Calculations on the reaction O-H* + acetone → O-(acetone·H)* on methyl-functionalized amorphous SiO2 (model of SiOCH) with 2.8 Si-CH3/nm² and 1.4 OH/nm² (at a gas pressure of 10 Pa, in a 1.45 nm² simulation cell) with transition-state theory on rev-vdW-DF2//r2SCAN+rVV10 (remark: this method missed its lab check on sticking probabilities; one patch of a glass that a learned potential made; the product can fall back, so it assumes a further step that takes 1 s; the slab may have a lower form) yield a log10 of the net rate per site in s⁻¹, ignoring competing reactions (150 °C) of -12.5, a log10 of the net rate per site in s⁻¹, ignoring competing reactions (250 °C) of -12.2, a log10 of the net rate per site in s⁻¹, ignoring competing reactions (350 °C) of -12.5 and a log10 of the net rate per site in s⁻¹, ignoring competing reactions (450 °C) of -12.8.
Calculations on a freestanding 0.63-nm-thick (110)-oriented thin film of RuAl (ruthenium monoaluminide) in #221 (slab of 3 atomic layers, ordered F adlayer (7.9 atoms/nm²) on the top surface, 300 K, transport along [001]) with PBEsol on rescaled r2SCAN geometries (remark: not checked against measurements) yield a ballistic conductance per width (Fermi level shifted by -0.2 eV) of 10.9 G₀/nm, a ballistic conductance per width (Fermi level shifted by -0.1 eV) of 9.35 G₀/nm, a ballistic conductance per width (Fermi level shifted by +0.1 eV) of 7.46 G₀/nm and a ballistic conductance per width (Fermi level shifted by +0.2 eV) of 7.08 G₀/nm.
Calculations on the reaction RuO4 → RuO3* + O* at a full inhibitor layer of 2,2,6,6-tetramethyl-3,5-heptanedione (enol) (bound by Hthd → C11H19O2* + ½ H2; 1.9 per nm²) on clean (0001) facet of Ru (at a gas pressure of 10 Pa, in a 1.57 nm² simulation cell) with transition-state theory on optB88-vdW//r2SCAN+rVV10 (remark: not checked against measurements; from a constrained structure, not a true saddle; other bonds change too; the inhibitors move aside, over an unknown barrier; the top may be a constrained point on the way into the layer; with estimated vibrations) yield a log10 of the reverse rate constant in s⁻¹ (250 °C) of -27.2.
With LDA, we obtain for Ca-substituted polar orthorhombic HfO2 with Ca on 3.12% of cation sites and 1.56% of the O sites vacant to compensate it ((001) film, -2% biaxial strain, one Hf31CaO63 SQS) (remark: not checked against measurements) a mean static permittivity (at fixed strain) of 19.9, a static permittivity normal to the film (at fixed strain) of 21.0, a mean optical permittivity of 5.11, a static permittivity along the long axis a (at fixed strain) of 17.7, a static permittivity along b (at fixed strain) of 20.9 and a static permittivity along the polar axis c (at fixed strain) of 21.0.
With r2SCAN ΔSCF, we obtain for a Zn atom (with a share of the trapped electrons; neighbours O at 1.97, 1.97 and 2.01 Å; nearest metal Zn at 2.51 Å; 5.08 Å from the defect) at an O vacancy holding one H (charge -1; as H on metal; the missing O was bonded to 4 Zn; nearest metals Zn at 1.8 Å, Zn at 1.8 Å, Zn at 2.2 Å, Zn at 2.7 Å and Zn at 3.3 Å) in amorphous Ga-Zn-O with Ga:Zn = 1:5 (remark: not checked against measurements; a learned potential made the glass; metals trap two of the electrons, and in HSE06 such forms are almost never as stable as charge +1; without the cell's charged background, about 0.2 eV higher per unit of positive charge) a core-level Zn 2p binding-energy shift (relative to its element's mean in the defect-free film) of -0.49 eV.
Calculations on the intermediate in the aqueous cleavage of the Si-Si bond of SiH3-SiH3 (a cluster model of silicon) by HF2⁻ with NH4⁺ (3 further explicit waters, etchant at 1 mol/L, its parts already together, associative path; at this point: adduct) with B3LYP-D4/C-PCM yield a Si-Si distance (bond to the leaving group) of 2.442 Å, a Si-F distance (new bond) of 1.918 Å and an angle between the new bond and the bond to the leaving group of 178 degrees.
Calculations on the reaction MoOCl4 → MoOCl3* + Cl* at a full inhibitor layer of (dimethylamino)trimethylsilane (bound by SiMe3(NMe2) → SiC5H14N* + ½ H2; 2.0 per nm²), less one molecule per cell, on clean (110) facet of W (1.48 nm² surface unit cell) with optB88-vdW//r2SCAN+rVV10 (remark: not checked against measurements) yield a reaction energy (from the separated reactants to the adsorbed products) of -6.56 eV.
With r2SCAN+rVV10, we obtain for trisilylamine adsorbed on hydroxylated rutile SnO2(110), with 4.7 terminal OH and 4.7 bridging OH per nm² (molecular adsorbate, areal density 0.78 nm⁻²) (remark: at best metastable, as a reacted form is lower in r2SCAN+rVV10) a shortest hydrogen bond (O-H···N, from the surface's H to the acceptor) of 2.25 Å and a largest change in Si-N bond length on adsorption of 0.010 Å.
Calculations on the oxidation of the Si-H bond in the SiGe cluster model Si(GeH3)(SiH3)(OH)-H by aqueous peracetic acid (3 further explicit waters, etchant at 1 mol/L, a second alternative to the lowest path found, one-step oxidation) with PBE0-D3(BJ)/SMD//B3LYP-D4 (remark: this method missed its lab check) yield a Gibbs energy barrier at 25 °C (largest rise from the reactants or any minimum reached first) of 99.0 kJ/mol.
With BEEF-vdW on rev-vdW-DF2 geometries, we obtain for an ordered monolayer of the thiol C2H6S (R-SH → RS* + ½ H2, R = ethyl) on clean Ag(111) single-crystal surface (molecular coverage 5.56 nm⁻², 2 per periodic cell) (remark: this kind of calculation missed its lab check; without the metal adatoms that real thiolates bind; such changes were mostly too negative) a change in work function on coating of -0.36 eV.
Calculations on an O atom (bonded to 1 In, 1 Ga and 1 Zn; 3.04 Å from the defect) at an O vacancy (charge +2; the missing O was bonded to 2 In and 1 Ga; nearest metals In at 2.3 Å, In at 2.5 Å, Ga at 3.0 Å, In at 3.2 Å and Ga at 3.4 Å) in amorphous InGaZnO4 with r²SCAN (remark: not checked against measurements; a learned potential made the glass; without the cell's charged background, about 0.2 eV higher per unit of positive charge; with the core hole its sign may differ) yield an initial-state O 1s binding-energy shift (relative to its element's mean in the defect-free film) of 0.35 eV and an initial-state O 1s binding-energy shift (relative to the same atom without the defect) of 0.44 eV.
Calculations on Cu replacing Sc at an intrinsic superlattice stacking fault with (111) fault plane in Al3Sc (scandium trialuminide) in #221 (fault vector 1/3[-1-12]) with r²SCAN yield a Bader charge of Cu (on the site nearest the fault plane) of -1.07 e, a distance from Cu to its nearest atom (on the site nearest the fault plane) of 2.498 Å, a Bader charge of Cu (far from the fault) of -1.03 e, a distance from Cu to its nearest atom (far from the fault) of 2.521 Å and a relaxation volume (far from the fault) of -4.4 Å³.
Calculations on the gas-phase dissociative electron attachment e⁻ + SiHEt2 → SiEt2 + H⁻ with PBE0-D3(BJ)//ωB97X-D3(BJ) (remark: not checked against measurements) yield a thermochemical threshold energy at 0 K of 2.29 eV.
With HSE06 on r2SCAN+rVV10 geometries, we obtain for Y substituting for Zr paired with an O vacancy at the 180° domain wall on (010) in polar orthorhombic (Pca2₁) ZrO2 (with tetragonal displacements continuing across the wall and no slip of the polar layers, defect associate of charge +1 occupying (0, 0, 0) and (-0.25, -0.25, 0.25) in reduced coordinates of the nonpolar parent, 3-fold coordinated oxygen site, 54 Å² of wall per associate) (remark: not checked against measurements; uncorrected for its images' field, which can attract the wall) a size of its energy difference between the two domains of 0.032 eV.
With r2SCAN-D4//ωB97X-D3(BJ), we obtain for the reaction CF2ClI(g) + e⁻ → CF2Cl⁺(g) + I⁻(g) + e⁻ (remark: not checked against measurements) a thermochemical threshold energy at 0 K of 7.51 eV.
With ωB97M-V//ωB97X-D3(BJ), we obtain for the gas-phase dissociation Ta(NtBu)(NMe2)3 → Ta(NtBu)(NMe2)2 + NMe2 (remark: not checked against measurements) a bond dissociation energy at 0 K of 3.99 eV.